Calculated properties

| crystal | space group | system | method | remark | S at carrier concentration 1e+18 cm⁻³ and T = 900 K [uV/K] | S at carrier concentration 1e+19 cm⁻³ and T = 900 K [uV/K] | S at carrier concentration 1e+20 cm⁻³ and T = 900 K [uV/K] | S at carrier concentration 1e+21 cm⁻³ and T = 900 K [uV/K] |
|---|---|---|---|---|---|---|---|---|
| ordered CuAlTe1.5S0.5 | C2, #5 | holes | HSE06 with spin–orbit coupling | - | 658 | 462 | 278 | 137 |
| NaPd3Si2 | Imm2, #44 | electrons in the conduction band | HSE06 with spin–orbit coupling | - | -16 | -16 | -16 | -13 |
| ordered HfSe1.5S0.5 | P-3m1, #164 | holes | r²SCAN with spin–orbit coupling | The undoped crystal's own electrons and holes change the coefficient by 10 μV/K or more up to 10¹⁹ per cm³ at 900 K, and the second set's often at heavier doping and lower temperature too. Those values hang on the gap, and on giving electrons and holes the same relaxation time. r2SCAN usually makes a gap too narrow. HSE06 gives these bands a gap of 1.05 eV | 184 | 421 | 262 | 100 |
| Ag2CuAsO4 | P1, #1 | electrons in the conduction band | r²SCAN with spin–orbit coupling | The undoped crystal's own electrons and holes change the coefficient by 10 μV/K or more up to 10¹⁸ per cm³ at 300 K, up to 10¹⁹ at 600 K and up to 10²⁰ at 900 K, and the second set's often at heavier doping and lower temperature too. Those values hang on the gap, and on giving electrons and holes the same relaxation time. r2SCAN usually makes a gap too narrow. HSE06 gives these bands a gap of 1.07 eV | -183 | -189 | -202 | -73 |
| SrYCuTe3 | Cmcm | holes | r²SCAN with spin–orbit coupling | The undoped crystal's own electrons and holes change the coefficient by 10 μV/K or more up to 10¹⁹ per cm³ at 900 K, and the second set's often at heavier doping and lower temperature too. Those values hang on the gap, and on giving electrons and holes the same relaxation time. r2SCAN usually makes a gap too narrow. HSE06 gives these bands a gap of 0.97 eV | 210 | 384 | 215 | 71 |
| YInWO6 | P42nm, #102 | holes | r²SCAN with spin–orbit coupling | - | 748 | 550 | 353 | 168 |
| Tl2O | R-3m, #166 | holes | r²SCAN with spin–orbit coupling | The undoped crystal's own electrons and holes change the coefficient by 10 μV/K or more up to 10¹⁸ per cm³ at 600 K and up to 10¹⁹ at 900 K, and the second set's often at heavier doping and lower temperature too. Those values, of which some even have their sign reversed, hang on the gap, and on giving electrons and holes the same relaxation time. r2SCAN usually makes a gap too narrow. HSE06 gives these bands a gap of 0.89 eV | -99 | 368 | 375 | 186 |
| beta-LiAl | Fd-3m | electrons | r²SCAN with spin–orbit coupling | The undoped crystal's own electrons and holes change the coefficient by 10 μV/K or more up to 10²¹ per cm³ at 300 K, up to 10²¹ at 600 K and up to 10²¹ at 900 K, and the second set's often at heavier doping and lower temperature too. Those values hang on the overlap, and on giving electrons and holes the same relaxation time. r2SCAN can close a real gap. HSE06 gives these bands no gap | -27 | -27 | -31 | -56 |
| RhSbS4 | C2/m, #12 | electrons in the conduction band | r²SCAN with spin–orbit coupling | The undoped crystal's own electrons and holes change the coefficient by 10 μV/K or more up to 10¹⁸ per cm³ at 900 K, and the second set's often at heavier doping and lower temperature too. Those values hang on the gap, and on giving electrons and holes the same relaxation time. r2SCAN usually makes a gap too narrow. HSE06 gives these bands a gap of 1.69 eV | -607 | -578 | -381 | -185 |
| Ba3SnO4 | Pmn21, #31 | electrons in the conduction band | r²SCAN with spin–orbit coupling | - | -719 | -521 | -326 | -144 |
| Zr2Al4C5 | R-3m, #166 | electrons in the conduction band | HSE06 with spin–orbit coupling | - | -21 | -21 | -22 | -25 |
| LuOI | P4/nmm | holes | HSE06 with spin–orbit coupling | - | 786 | 587 | 390 | 195 |
| β-PbO | Pbcm | electrons | r²SCAN with spin–orbit coupling | - | -635 | -437 | -244 | -86 |
| AgGaTeS | Cc, #9 | holes | r²SCAN with spin–orbit coupling | The undoped crystal's own electrons and holes change the coefficient by 10 μV/K or more up to 10¹⁸ per cm³ at 900 K, and the second set's often at heavier doping and lower temperature too. Those values hang on the gap, and on giving electrons and holes the same relaxation time. r2SCAN usually makes a gap too narrow. HSE06 gives these bands a gap of 1.58 eV | 656 | 471 | 287 | 143 |
| alpha-Mg2V2O7 | P21/c | electrons | r²SCAN with spin–orbit coupling | The electrons are so heavy that they may hop rather than move in bands, which the calculation assumes | -906 | -707 | -509 | -310 |
| CsHS2O7 | P-1, #2 | holes | HSE06 with spin–orbit coupling | The holes are so heavy that they may hop rather than move in bands, which the calculation assumes | 794 | 596 | 397 | 193 |
| KCuThS3 | Cmcm, #63 | holes | r²SCAN with spin–orbit coupling | - | 812 | 614 | 416 | 225 |
| ordered Mg0.5Zn0.5Se0.5S0.5 | P3m1, #156 | holes | r²SCAN with spin–orbit coupling | - | 670 | 472 | 282 | 128 |
| Al2GeO4 | Ama2, #40 | electrons in the conduction band | r²SCAN with spin–orbit coupling | - | -724 | -526 | -331 | -150 |
| Mg3HfTi2N6 | C2/m, #12 | electrons in the conduction band | HSE06 with spin–orbit coupling | - | -656 | -459 | -265 | -100 |
| C18H15AgN4O4 | P-1, #2 | electrons in the conduction band | r²SCAN with spin–orbit coupling | The electrons are so heavy that they may hop rather than move in bands, which the calculation assumes | -787 | -589 | -390 | -189 |
| TaIrSi | Pnma, #62 | holes | r²SCAN with spin–orbit coupling | The undoped crystal's own electrons and holes change the coefficient by 10 μV/K or more up to 10²¹ per cm³ at 300 K, up to 10²¹ at 600 K and up to 10²¹ at 900 K, and the second set's often at heavier doping and lower temperature too. Those values, of which some even have their sign reversed, hang on the overlap, and on giving electrons and holes the same relaxation time. HSE06 gives these bands no gap | -5 | -5 | -4 | 1 |
| β-Zr2O(PO4)2 | - | holes | r²SCAN with spin–orbit coupling | - | 829 | 631 | 433 | 237 |
| LaPdSbO6 | P-31c, #163 | electrons in the conduction band | HSE06 with spin–orbit coupling | - | -802 | -604 | -405 | -205 |